Computed values

Formula  Symmetry  Case  Functional  Calculated energy band gap [eV]
InGa₅As₃Sb₃  #156  +2.4% biaxial strain in the (0001) plane  r2SCAN+D3(BJ)-ATM+SOC  0.00